freestanding rutile-type TiO2 (P42/mnm) nanosheet with (110) faces and a thickness of 4 cation layers, 2×1 supercell, 5 H2O adsorbed on each surface per 38 Å² cell | r²SCAN on r²SCAN+rVV10 geometries (remark: not checked against measurements; these methods wrongly put other TiO2 phases below rutile) | energy relative to the bulk rutile (P42/mnm) phase and free H2O at 0 K: -270.4 meV per cation